DFT results

## La3AuS6 (space group P-1), (110) surface, 14.2 Å film
HISS+SOC results
remark: doubtful: it includes the strain energy of another functional's geometry
surface formation energy: 0.58 J/m²

## NiPdK$_2$H$_6$(11$\bar{2}$0) surface (space group P$\bar{3}$m1), thickness t = 5.6 Å
GGA-PBEsol results
surface formation energy: 0.31 J/m²

## MnPd10 (space group C2/m), (001) surface, 11.8 Å film
HSE results
remark: doubtful: it includes the strain energy of another functional's geometry
surface formation energy: 1.59 J/m²

## TaRu2Ge (space group I4/mmm), (100) surface, 10.3 Å film
r2SCAN+SOC results
surface formation energy: 2.41 J/m²

## IrTi$_2$Si$_2$(100) surface (space group P4/mbm), thickness t = 6.1 Å
N12 results
surface formation energy: 2.73 J/m²

## Ta$_2$Zr$_4$C$_5$(010) surface (space group C2/m), thickness t = 9.7 Å
r2SCAN+D3(BJ)-ATM results
surface formation energy: 4.19 J/m²

## Cu$_2$Au$_5$(001) surface (space group C2/c), thickness t = 10.9 Å
r2SCAN+SOC results
remark: doubtful: it includes the strain energy of another functional's geometry
surface formation energy: 1.06 J/m²

## Sc$_2$Se$_3$(010) surface (space group P2$_1$/m), thickness t = 3.8 Å
HSE results
surface formation energy: 0.43 J/m²

## GaNi$_2$Sc$_3$(110) surface (space group P4/mmm), thickness t = 11.2 Å
HSE results
remark: doubtful: it includes the strain energy of another functional's geometry
surface formation energy: 1.35 J/m²

## SrAgIn2Sn (space group I4mm), (100) surface, 9.2 Å film
PET-OMat-S (machine-learned potential) results
surface formation energy: 0.51 J/m²

## AlIn$_2$ScN$_4$(11$\bar{2}$0) surface (space group R3m), thickness t = 6.3 Å
vdW-DF3-opt2 results
remark: doubtful: it includes the strain energy of another functional's geometry
surface formation energy: 1.97 J/m²

## CaPtGe (space group Imm2), (100) surface, 10.8 Å film
DFT-LDA results
remark: doubtful: it includes the strain energy of another functional's geometry
surface formation energy: 1.28 J/m²